DFT results

an O vacancy with added F near the interface of amorphous Al2O3 on amorphous InGaZnO4 (0.2 Å into the amorphous InGaZnO4 from interface 1) was studied in HSE06 (remark: one site in one model; a lower structure may be missing; not checked against measurements), where its E_bind of F (isolated-atom reference, positive = stable against loss of the atom), E_F at the amorphous InGaZnO4 VBM equals 2.61 eV, its binding energy of F relative to a free F atom (positive if bound), Fermi level at midgap of amorphous InGaZnO4 equals 3.93 eV and its binding energy of F relative to a free F atom (positive if bound), Fermi level at the CBM of amorphous InGaZnO4 equals 5.24 eV.

Within HISS, an O vacancy with added F near the interface of amorphous SiO2 on amorphous InGaZnO4 (2.2 Å into the amorphous InGaZnO4 from interface 2) (remark: one site in one model; not checked against measurements) is found to have an E_b(F) at constant q = +1 (vs. free F atom, E_b > 0 means bound) of 5.67 eV and a binding energy of F relative to a free F atom (positive if bound), Fermi level at the CBM of amorphous InGaZnO4 of 4.84 eV.